{"formula": "reaction Ni(dmap)* → Ni* + dmap* on Ni-terminated δ-Ni2Si(100) (axes b < a < c)", "case": "dmap: 1-dimethylamino-2-propoxide", "xc": "rev-vdW-DF2", "r(Ni···N) of the scissile bond in the transition structure [angstrom]": 2.77, "transition-state imaginary-mode wavenumber with immobile slab atoms, sign dropped [cm-1]": 102, "Bader charge on the adsorbate in the transition state (net) [e]": -0.52, "E_ZPE(TS) − E_ZPE(IS) [eV]": -0.09}
{"formula": "reaction NiCp(NO)* → Ni(Cp)* + NO* on Ni/Si-terminated NiSi(111)", "xc": "rev-vdW-DF2", "r(Ni···N) of the scissile bond in the transition structure [angstrom]": 2.27, "transition-state imaginary-mode wavenumber with immobile slab atoms, sign dropped [cm-1]": 63, "Bader charge on the adsorbate in the transition state (net) [e]": -1.56, "E_ZPE(TS) − E_ZPE(IS) [eV]": -0.03}
{"formula": "the reaction Ni(CH3CH(CH3)NCHCNCH(CH3)CH3)(iPr-dad)* → Ni(iPr-dad)* + CH3CH(CH3)NCHCNCH(CH3)CH3* on Si-terminated NiSi2(111)", "case": "iPr-dad: 1,4-diisopropyl-1,4-diazabutadiene", "xc": "rev-vdW-DF2", "r(Ni···N) of the scissile bond in the transition structure [angstrom]": 2.69, "transition-state imaginary-mode wavenumber with immobile slab atoms, sign dropped [cm-1]": 168, "Bader charge on the adsorbate in the transition state (net) [e]": -2.75, "E_ZPE(TS) − E_ZPE(IS) [eV]": -0.02}